Simulation summary

crystal, symmetry, case, method, remark, result
bare Ru(0001) slab, -, "reaction Hf(NMe2)4 → C8H23HfN4* + H* (by C-H scission; Hf(NMe2)4 = tetrakis(dimethylamido)hafnium) at a full inhibitor layer of (dimethylamino)trimethylsilane (bound by SiMe3(NMe2) → SiC5H14N* + ½ H2; 1.9 per nm²), less one molecule per cell,, 1.57 nm² supercell, gas pressure 10 Pa", transition-state theory on r²SCAN+rVV10, "not checked against measurements; an unconfirmed saddle; the inhibitors move aside, over an unknown barrier; with estimated vibrations", log10 of the reverse rate constant in s⁻¹ (250 °C) 2.6; log10 of the reaction probability per collision (250 °C) 0.0
bare Cu(111), -, "reaction Hf(MeCp)2Me(OMe) → Hf(MeCp)2(OMe)* + Me* (Hf(MeCp)2Me(OMe) = methoxo(methyl)bis(methylcyclopentadienyl)hafnium) at a full inhibitor layer of acetylacetone (enol) (bound by Hacac → C5H7O2* + ½ H2; 2.7 per nm²), less one molecule per cell,, 1.48 nm² cell", optB88-vdW//r²SCAN+rVV10, "not checked against measurements; the inhibitors move aside, over an unknown barrier", reaction energy (from the separated reactants to the adsorbed products) -0.48 eV
amorphous SiO2 with 4.1 OH/nm², -, "reaction O-[C4H12NSi]* + HfCp2Me2 → O-Hf(C5H5)2Me* + [C4H12NSi]Me (HfCp2Me2 = bis(cyclopentadienyl)dimethylhafnium) at a full inhibitor layer of bis(dimethylamino)dimethylsilane (bound by SiMe2(NMe2)2 + H* → SiC4H12N* + C2H7N; 2.1 per nm²), less one molecule per cell,, 1.45 nm² supercell, gas pressure 10 Pa", transition-state theory on HSE06-D3(BJ)//r²SCAN+rVV10, "not checked against measurements; a higher saddle may lie on the way; from a constrained structure, not a true saddle; one patch of a glass that a learned potential made; the reference layer relaxed to a lower form; the slab has a lower form; with estimated vibrations", log10 of the rate constant of the reaction from the adsorbed state in s⁻¹ (250 °C) -17.4
Ir, Fm-3m, "La migration by the vacancy mechanism, on Ir's site, paired with a vacancy of Ir", optB86b-vdW on r²SCAN geometries, not checked against measurements; may not be converged with the cell's size, solute-vacancy binding energy (positive if they attract) 0.99 eV
Si-for-C substitution in the near-interface region of SiO2 on polar-oriented 4H-SiC, -, "in 4H-SiC, 1.1 Å from Si-face SiO2/4H-SiC(0001) interface 1, site coordinated by 4 Si", HISS, one site in one model; the same calculation in HSE06 missed its lab check, transition level above valence band of 4H-SiC (+2/+1) 0.10 eV; transition level above valence band of 4H-SiC (+1/0) 0.30 eV
cyclo[CH(SiI2)CHCHCHCH]* ⟶ cyclo[CH(SiI)CHCHCHCH]* + I* on Mo3Si(110) with Si termination, -, -, rev-vdW-DF2, -, Si-I distance in the transition state (breaking bond) 3.39 Å; magnitude of the transition state's imaginary frequency (rigid slab) 46 cm-1; net Bader charge on the adsorbate in the transition state -1.71 e; zero-point correction to the forward barrier -0.01 eV
HfO2/SiO2 gate stack on Si(001), -, O atom (bonded to 2 Si at 1.61 to 1.70 Å with an angle of 160°; 1.7 Å from the defect's centre; at the Si/SiO2 interface at the channel's lower face) at a Si dangling bond (backed by two Si and one O) (charge -1; 0.1 Å into the Si from the Si/SiO2 interface at the channel's lower face) in a stack, PBEsol ΔSCF on HSE06 geometries, atoms' shifts narrowly missed their lab check; one small model of the interface, core-level O 1s binding-energy shift (relative to the mean line inside the amorphous SiO2 on the channel's upper face without the defect) -2.05 eV; initial-state part of the O 1s shift (relative to the mean line inside the amorphous SiO2 on the channel's upper face without the defect) -0.84 eV; final-state (screening) part of the O 1s shift (relative to the mean line inside the amorphous SiO2 on the channel's upper face without the defect) -1.21 eV
electron-attachment-induced cleavage of vapor-phase RuF2(OH) into neutral RuF(OH) and the atomic fluorine anion, -, -, PBE0-D3(BJ)//ωB97X-D3(BJ), not checked against measurements, thermochemical threshold energy at 0 K 0.28 eV
Al2O3, -, "Al primary knock-on atom (PKA), α-Al2O3 structure type, 6 coordinating O atoms, supercell of 190 atoms at 0 K, launched along [0.05 0.95 -1 -0.04] with 17.2 eV of kinetic energy, 38° from the vector to a coordinating atom, O atom 4.3 Å ahead lying 0.8 Å off the recoil line, individual trajectory", r²SCAN molecular dynamics, -, time of the highest potential energy 49.7 fs; distance of the struck atom from its site (at the highest potential energy) 2.27 Å; closest Al-Al approach in the cell 2.14 Å; closest Al-O approach in the cell 1.42 Å; closest O-O approach in the cell 2.08 Å
gaseous Ru(NH2)2, -, name: diamidoruthenium, binary-encounter-Bethe (BEB) theory on Hartree-Fock orbitals with an ωB97M-V threshold, not checked against measurements; Hartree-Fock's electronic state may differ from DFT's; a ground state's spin is unsure, total electron-impact ionization cross section at 8 eV 0.0524 Å²; total electron-impact ionization cross section at 10 eV 0.303 Å²; total electron-impact ionization cross section at 12 eV 1.04 Å²; total electron-impact ionization cross section at 15 eV 2.42 Å²; total electron-impact ionization cross section at 20 eV 4.74 Å²; total electron-impact ionization cross section at 30 eV 7.88 Å²
neutral Ar atom interacting with a neutral Ta atom in vacuum, -, "lowest-energy state found, with respect to the isolated atoms", scalar-relativistic LDA, "not checked against measurements; lacks spin-orbit coupling, which matters here", interaction energy (1 Å apart) 137.7 eV; interaction energy (1.1 Å apart) 90.19 eV; interaction energy (1.2 Å apart) 59.46 eV; interaction energy (1.3 Å apart) 39.53 eV; interaction energy (1.4 Å apart) 26.27 eV; interaction energy (1.5 Å apart) 17.39 eV
oxygen vacancy (V_O) close to the interface between amorphous Al2O3 and amorphous In3GaZn2O8, -, "d = 0.6 Å from interface 2 into a-In3GaZn2O8, first shell 1 Al / 1 Ga / 1 In", TASK, one site in one model; a metastable level in HSE06; the glass itself may hold the carrier; the same calculation in HSE06 missed its lab check, transition level above valence band of amorphous In3GaZn2O8 (+1/0) 1.15 eV
"clean strained Si(001)-(2×1), ε∥ = −1.5%", -, "reaction AsH3(g) → AsH2* + H* (dissociative adsorption) at the two atoms of one dimer (bare Si and bare Si), cell cross-section 2.29 nm² parallel to the surface", rev-vdW-DF2//r²SCAN+rVV10, r2SCAN+rVV10 missed its lab check on barriers, activation barrier (from the adsorbed state) 0.58 eV; transition-state energy (relative to the separated reactants) -0.28 eV; reverse barrier 1.98 eV
TiN(100) (clean surface), -, "surface N atom (bonded to 5 Ti, and to Ga of the adsorbate; level with the adsorbate-free surface's top heavy atom) beside intact adsorbed GaMe3, adsorbed at a surface density of 0.86 × 10¹⁴ per cm²", PBEsol ΔSCF on r²SCAN+rVV10 geometries, "its lab check passed, but had no case like this", "core-level N 1s binding energy (from the Fermi level, calibrated to one measured line) 397.38 eV; core-level N 1s binding-energy shift (relative to the substrate's own line) -0.05 eV"
near-interface V_O in a SiO2/Si3N4 stack, -, "a-SiO2 side, 2.7 Å from interface 1, site with 2 Si nearest neighbors", HSE06, one site in one model, "net spin moment (charge state -2) 0.00 μB; shortest distance across the vacancy, Si-Si (charge state -2) 3.72 Å"
wurtzite AlN alloyed with B at 6.25% of the cation sites, -, "stress-free, Al45B3N48 SQS supercell, one configuration", PBEsol, the same calculation in HSE06 missed its lab check, calculated band gap (counting any defect levels) 4.15 eV
gaseous GaHMe2, -, name: hydridodimethylgallium, binary-encounter-Bethe (BEB) theory on Hartree-Fock orbitals with an ωB97M-V threshold, not checked against measurements, "electron-impact ionization rate coefficient (Maxwellian electrons, kT = 2 eV) 2.2e-16 m³/s; electron-impact ionization rate coefficient (Maxwellian electrons, kT = 3 eV) 1.9e-15 m³/s; electron-impact ionization rate coefficient (Maxwellian electrons, kT = 5 eV) 1.3e-14 m³/s; electron-impact ionization rate coefficient (Maxwellian electrons, kT = 10 eV) 6.6e-14 m³/s"
amorphous InGaZnO4 with a low mass density of 5.53 g cm⁻³, -, "O atom (neighbours Zn at 1.96 Å (which has 4 O), In at 2.10 Å (4 O), In at 2.28 Å (5 O), In at 2.33 Å (5 O); 2.72 Å from the defect) at an O vacancy (charge +1; the missing O was bonded to 4 In; nearest metals In at 2.2 Å, In at 2.3 Å, In at 2.5 Å, In at 2.5 Å and Ga at 3.5 Å)", LAK on r²SCAN geometries, not checked against measurements; a learned potential made the glass; this form is never the stable one in HSE06, isotropic ¹⁷O hyperfine coupling -58.4 MHz; principal ¹⁷O hyperfine value (smallest in size) -48.8 MHz; principal ¹⁷O hyperfine value (middle in size) -49.1 MHz; principal ¹⁷O hyperfine value (largest in size) -77.2 MHz
gas-phase reaction RuH(CO)3⁻ → Ru(CO)3⁻ + H, -, -, ωB97M-V//ωB97X-D3(BJ), "not checked against measurements; unsure, as CCSD(T) disagrees", dissociation energy at 0 K 3.14 eV
neutral N atom interacting with a neutral Pb atom in vacuum, -, "lowest-energy state found, with respect to the isolated atoms", scalar-relativistic r²SCAN, "not checked against measurements; lacks spin-orbit coupling, which matters here", interaction energy (0.8 Å apart) 183.5 eV; interaction energy (0.9 Å apart) 113.7 eV; interaction energy (1 Å apart) 71.00 eV; interaction energy (1.1 Å apart) 43.79 eV; interaction energy (1.2 Å apart) 26.21 eV; interaction energy (1.3 Å apart) 14.86 eV
"single Mn atom on free-standing graphene with a mono-H-terminated divacancy (4 rim atoms, one H each)", -, where the adatom comes to rest, r²SCAN+rVV10, this method missed its lab check, distance from the sheet's mid-plane 2.10 Å
β-Si3N4(0001) with 6.0 OH/nm² and 6.0 NH/nm², -, "reaction O-H* + HfCp2Me2 → O-Hf(C5H5)Me2* + CpH (HfCp2Me2 = bis(cyclopentadienyl)dimethylhafnium), cell footprint 1.50 nm²", r²SCAN+rVV10, not checked against measurements; the slab has a lower form, reaction energy (from the separated reactants to the adsorbed products) -0.66 eV; reaction energy (from the separated reactants to the separated products) -0.32 eV; desorption energy of the gaseous product 0.34 eV
the gas-phase protolysis NbCl5 + CH3OH → Nb(CH3O)Cl4 + HCl, -, -, ωB97X-D3(BJ), -, Nb-O distance (new bond in the first product) 1.83 Å; Nb-O Mayer bond order (new bond in the first product) 1.13; Hirshfeld charge on the Nb in the first product 0.78 e; H-Cl distance (new bond in the second product) 1.28 Å; H-Cl Mayer bond order (new bond in the second product) 0.99
Al3Sc, Pm-3m, "nickel impurity atoms dissolved, rich limits from the elemental reference phases or the onset of spontaneous vacancy formation, neglecting secondary compound phases", RPBE on r²SCAN geometries, the same calculation in r2SCAN missed its lab check, "equilibrium activation energy of diffusion by Al vacancies, from its most stable site (Al-rich) 2.52 eV; equilibrium activation energy of diffusion by Al vacancies, from its most stable site (Sc-rich) 1.94 eV"
a-In–Ga–Zn–O with cation ratio In:Ga:Zn = 1:1:4, -, "Zn atom (bonded to 5 O at 1.96 to 2.18 Å), quenched sample no. 4, free of defects", HSE06 on r²SCAN geometries, such values missed their lab check; a learned potential made the glass, quadrupole coupling C_Q of ⁶⁷Zn -18.8 MHz
α-MoSi2, -, -, RPBE//rev-vdW-DF2, -, harmonic enthalpy of formation at 298 K -0.466 eV/atom
second intermediate in the aqueous cleavage of the W-O bond of WO2(OH)-OWO2OH (a cluster model of WO3) by two HF, -, "3 further explicit waters, etchant at 1 mol/L, its parts already together, a path on which the metal first binds the new group; at this point: with the bond whole and a new group other than water on the metal", B3LYP-D4/C-PCM, -, W-O distance (bond to the leaving group) 2.366 Å; W-F distance (new bond) 1.933 Å; angle between the new bond and the bond to the leaving group 76 degrees
the aqueous reaction HF + H15FOSi10 (SMILES O[Si]1(F)[SiH]2[SiH2][SiH]3[SiH2][SiH]([SiH2]2)[SiH2][SiH]1[SiH2]3) → H16F2OSi10 (SMILES O[Si](F)(F)[SiH]1[SiH2][SiH]2[SiH2][SiH2][SiH2][SiH]([SiH2]2)[SiH2]1), -, "undissociated molecules at 1 mol/L in pure water, no explicit solvent", r²SCAN-D4/SMD//B3LYP-D4, checked against only a few measurements; the continuum hydrates HF too weakly, Gibbs energy of reaction at 25 °C -106.1 kJ/mol
reaction Al(CH3)(Cp)* → Al(CH3)* + (Cp)* on Al/Ni-terminated NiAl(110), -, -, optB88-vdW//rev-vdW-DF2, the same calculation in rev-vdW-DF2 missed its lab check; the saddle is mainly another motion than the bond's breaking, activation barrier from the adsorbed reactant 0.30 eV
amorphous HfO2 with 6.7 OH/nm², -, "reaction O-H* + HfCl4 → O-HfCl3* + HCl at a full inhibitor layer of iodoethane (bound by EtI → C2H5* + I*; 1.7 per nm²), less one molecule per cell,, cell footprint 1.19 nm²", ωB97M-V//r²SCAN+rVV10, not checked against measurements; one patch of a glass that a learned potential made, "transition-state energy (relative to the separated reactants) -0.99 eV; activation barrier (from the adsorbed state) 1.67 eV; shift of the transition-state energy by the inhibitor (inhibited less uninhibited surface, each at its best site) 0.61 eV; reaction energy (from the separated reactants to the adsorbed products) -1.73 eV; reaction energy (from the separated reactants to the separated products) -1.19 eV"
shorted MIM capacitor with a wurtzite Al0.67Sc0.33N(0001) layer and SrIrO3(001) electrodes (SrO termination), -, "8 cation planes thick, ordered alloy with zigzag chains of the rarer cation, cubic perovskite SrIrO3 strained to fit the film, single domain, polarity named as it started, planes counted from the interface that the polarization points away from", r²SCAN+rVV10, "not checked against measurements; the electrode is strained by up to 5.1%; the film didn't stay uniform, so its phase and any polarization are only the starting ones; an electrode reconstructed; an interface reacted", density of states at the Fermi level in cation plane 7 0.00066 per eV per cation; density of states at the Fermi level in cation plane 8 0.0031 per eV per cation
anatase (TiO2), -, "Fe_Ti center, lowest-energy configuration for each charge state", DD-r²SCAN, not checked against measurements, "relaxation volume (charge -2, Fermi level at the valence band top) 4.5 Å³; relaxation volume (charge -2, Fermi level at the conduction band bottom) 5.0 Å³"